crystal, symmetry, case, method, remark, result
polar orthorhombic (Pca21) ZrO2 with Si on 6.25% of the cation sites, -, "(111) film at +1% biaxial strain, one quasi-random Zr30Si2O64 cell, uniform polarization reversal with oxygen crossing the cation planes, through Pbcm", r²SCAN+rVV10, this method missed its lab check; the polar phase is strongly distorted; real films switch at far lower fields, "ideal coercive field from the steepest point of the switching energy profile, forward 19.1 MV/cm; backward-switching intrinsic Ec, from the steepest gradient of the energy–polarization path 21.8 MV/cm"
a-Al₂O₃ (7.2 OH/nm²), -, "trimethylindium adsorbed, 1.11 nm² slab cell, gas phase at 10 Pa", transition-state theory on r²SCAN+rVV10, not checked against measurements; includes a surface proton's move; one patch of a glass that a learned potential made; the slab has a lower form, "log10 of the equilibrium fractional coverage by the intact molecule at 250 °C, ignoring reactions -2.2"
AlN, P63mc, "ordered alloy with In on 1 of 8 Al sites, wurtzite structure, neutral Al7InN8 cell of symmetry P3m1, in tension along [0001], other stresses relaxed", r2SCAN, -, lateral strain in the [21̄1̄0] direction at 1% elongation -0.2 %; lateral strain in the [21̄1̄0] direction at 2.5% elongation -0.5 %; lateral strain in the [21̄1̄0] direction at 5% elongation -0.9 %; lateral strain in the [21̄1̄0] direction at 7.5% elongation -1.2 %; lateral strain in the [21̄1̄0] direction at 10% elongation -1.3 %; lateral strain in the [21̄1̄0] direction at 12.5% elongation -1.5 %
wurtzite-structure AlN with 8.33% of its cation sites occupied by B, -, "(0001) film, -2% biaxial strain, one Al₄₄B₄N₄₈ SQS", r2SCAN, not checked against measurements, "ε⊥^S (static, E ⊥ c) 7.78; c-axis static dielectric constant, strain-clamped 9.46"
gaseous ZnCpMe, -, name: (cyclopentadienyl)(methyl)zinc, ωB97M-V//ωB97X-D3(BJ), not checked against measurements, ionization energy without geometry relaxation 8.61 eV; adiabatic ionization energy (rearranged cation) 8.16 eV
"amorphous multicomponent oxide with In, Ga and Zn cations in a mole ratio of 1:3:2", -, "O atom (bonded to 3 In and 1 Zn; 2.60 Å from the defect) at interstitial H (charge +1; as a hydroxyl; nearest metals Ga at 2.3 Å, Zn at 2.7 Å, In at 2.7 Å, Ga at 2.9 Å and In at 2.9 Å)", LAK on r²SCAN geometries, "such values missed their lab check; a learned potential made the glass; the sign means little, as η is near 1", ¹⁷O C_Q -1.77 MHz
"amorphous multicomponent oxide with In, Ga and Zn cations in a mole ratio of 4:2:3", -, "O atom (bonded to 1 Ga and 2 Zn at 1.80 to 2.03 Å), defect-free, melt-quenched sample 3", r²SCAN with semicore states, such values missed their lab check; a learned potential made the glass, ¹⁷O C_Q 4.73 MHz
"3-atom Cu cluster on TiN(111), with a full layer of O in the places of the next N, and H on one O in three", -, adsorbed without reacting with the surface, PBEsol, the same calculation in r2SCAN+rVV10 missed its lab check; an idealized termination, energy of the heaped or upright form less the flat-lying form -0.89 eV
(0001)-oriented graphite, -, "one impact of a neutral 5 eV Ar atom, polar angle of incidence 45°, impact parameters of 1.26 Å and 0.43 Å with respect to two first-layer C atoms, surface temperature 0 K, depth counted downward from the top host atom", r²SCAN molecular dynamics, "the total energy wasn't well conserved; one trajectory, not a mean", potential energy change at 1.3 fs -0.03 eV; potential energy change at 15.6 fs 0.08 eV; potential energy change at 28.6 fs 0.65 eV; potential energy change at 44.2 fs 1.71 eV; potential energy change at 62.4 fs 1.81 eV; potential energy change at 80.6 fs 1.55 eV
dissociative attachment process e + SiF₃I → I⁻ + SiF₃ in the gas phase, -, -, B2GP-PLYP-D3(BJ)//ωB97X-D3(BJ), not checked against measurements, thermochemical threshold at 0 K 0.43 eV
CHCCH* dissociation into CHC* and CH* on Ru(101̄1), -, -, r²SCAN+rVV10//rev-vdW-DF2, "the same calculation in rev-vdW-DF2 missed its lab check; no saddle, as the path falls straight to the products", "maximum energy along the proposed reaction path, relative to the adsorbed reactant 0.74 eV"
one additional Al atom in a densified amorphous SiO₂ network, -, "defect charge 0, energetically preferred site of each cell, arithmetic mean over cells", DD-PBE0 on r²SCAN geometries, not checked against measurements; the glass is a bond-switching model, solution energy with a gas-phase Al atom as reference -1.50 eV
activated complex in the gas-phase protolytic reaction between TaF₅ and H₂O₂ that yields Ta(OOH)F₄ and HF, -, on the singlet potential energy surface, ωB97X-D3(BJ), -, absolute frequency of the imaginary mode 337 cm-1; Hirshfeld partial charge summed over the first reactant's atoms -0.04 e
"aqueous conversion of [Zn(CN)(H2O)5]⁺ (octahedral, singlet, ligand bound by 1 C) to [Zn(CN)(H2O)4]⁺ (trigonal bipyramidal, singlet, ligand bound by 1 C)", -, "balanced by liquid water; ligand, in any protonation state: cyanide", PBE0-D3(BJ)/SMD//B3LYP-D4 with no outer waters, not checked against measurements, standard Gibbs energy difference (products − reactants) at 25 °C -6.1 kJ/mol
"Gd on the Hf sublattice at the 180° domain boundary on (100) in polar orthorhombic HfO₂ (Pca2_1, No. 29)", -, "tetragonal mode preserved across the wall, polar layers in registry, charge state -1, defect at (0, 0, 0) in the nonpolar parent cell, one defect per 51 Å² of wall", HSE06 on r²SCAN+rVV10 geometries, "not checked against measurements; uncorrected for its images' field, which can attract the wall", absolute value of the defect energy difference between the two domains 0.003 eV
isolated neutral Fe–Sr atom pair, -, lowest-energy electronic solution found, scalar-relativistic r²SCAN, -, E(HOMO) at a distance of 1.2 Å -3.67 eV; E(HOMO) at a distance of 1.3 Å -2.92 eV; E(HOMO) at a distance of 1.4 Å -2.38 eV; E(HOMO) at a distance of 1.5 Å -2.87 eV; E(HOMO) at a distance of 1.6 Å -3.00 eV; E(HOMO) at a distance of 1.8 Å -3.04 eV
polar orthorhombic (Pca21) Hf0.5Zr0.5O2 with Y on 6.25% of the cation sites and Ta on 6.25% of the cation sites, -, "stress-free, one quasi-random Hf14Zr14Y2Ta2O64 cell, uniform polarization reversal through the tetragonal structure", r2SCAN, not checked against measurements, "polarization reversal barrier 51.5 meV per formula unit; ΔE between final and initial polarization states, E_final − E_initial, with dopants kept on their original sites -4.1 meV per formula unit; half of the polarisation reversal 2P_s along the c-axis 51.0 μC/cm2"
single O atom adsorbed on a suspended 2H-MoTe₂ monolayer, -, -, HSE06, a charge is only barely stable, stable charge state at midgap Fermi level 0.00 e; most positive stable charge state 0.00 e; q_min (stable charge states) -1 e
isolated neutral F–Zn atom pair, -, "lowest-lying state found, central collision (b = 0), energy in the centre-of-mass frame", scalar-relativistic PBE0, not checked against measurements, internuclear separation at closest approach for E = 1000 eV 0.403 Å; internuclear separation at closest approach for E = 3000 eV 0.2607 Å
a-GaZnO (Ga:Zn = 2:1), -, "O atom (bonded to 2 Ga and 2 Zn at 1.90 to 2.09 Å), defect-free, melt-quenched sample 1", r²SCAN with semicore states, such values missed their lab check; a learned potential made the glass, ¹⁷O C_Q 3.03 MHz
Al(CH3CH(CH2)CH3)F2 adsorbed on Al-terminated RuAl(100), -, -, detailed balance with unit sticking on RPBE//rev-vdW-DF2, the same calculation in rev-vdW-DF2 missed its lab check on binding energies, common logarithm of the desorption rate coefficient k_des in s⁻¹ at 200 °C 1.9; common logarithm of the desorption rate coefficient k_des in s⁻¹ at 300 °C 4.7; common logarithm of the desorption rate coefficient k_des in s⁻¹ at 400 °C 6.7
gas-phase ligand exchange Ru(CH3)Cp(CO)2 + BH3 → RuHCp(CO)2 + BH2CH3, -, -, transition-state theory with Eckart tunneling on ωB97M-V//ωB97X-D3(BJ), not checked against measurements, log₁₀ of the rate coefficient in cm³ molecule⁻¹ s⁻¹ at 100 °C in the high-pressure limit -24.6; log₁₀ of the rate coefficient in cm³ molecule⁻¹ s⁻¹ at 200 °C in the high-pressure limit -22.2; log₁₀ of the rate coefficient in cm³ molecule⁻¹ s⁻¹ at 300 °C in the high-pressure limit -20.7; log₁₀ of the rate coefficient in cm³ molecule⁻¹ s⁻¹ at 400 °C in the high-pressure limit -19.5
H_i near the m-HfO₂(001)/a-SiO₂ interface, -, "on the a-SiO₂ side, 3.4 Å from interface 2, bonds: 1 O at charge +1, 1 Si at charge -1", HSE06, one site in one model; shallow levels aren't counted; its depth differs with its charge, thermodynamically stable charge state at EF = E_VBM of monoclinic HfO₂ 1 e; stable charge state for a Fermi level at the conduction band bottom of monoclinic HfO₂ -1 e
bare NiAl(110), -, "surface Al atom (bonded to 6 Ni and 2 Al, and to O of the adsorbate; 0.2 Å above the adsorbate-free surface's top heavy atom) beside intact adsorbed acetic acid, coverage 1.08 per nm²", PBEsol ΔSCF on r²SCAN+rVV10 geometries, "its lab check passed, but had no case like this; its calibration, in a metal, may not carry over; at best metastable, as a reacted form is lower", Al 2p3/2 core-electron binding energy (CEBE) from EF on a scale anchored to one measured line 72.94 eV